Calculated properties

When randomly placed W atoms on Ru sites in Ru [P63/mmc] (6.2 per 100 lattice sites) is calculated with GGA-PBEsol, the r.m.s. atomic displacement √⟨u²⟩ relative to the lattice sites is 0.02 angstrom and the ε_max, largest principal strain against the volume-matched perfect crystal, in any cell, ±2 pp is 0.1 %. When randomly distributed Zn_Si substitutional defects in TiSi2 [#70] (6.2 per 100 lattice sites, or 9% of the Si sites) is calculated with GGA-PBEsol, the r.m.s. atomic displacement √⟨u²⟩ relative to the lattice sites is 0.05 angstrom and the ε_max, largest principal strain against the volume-matched perfect crystal, in any cell, ±2 pp is 0.2 %.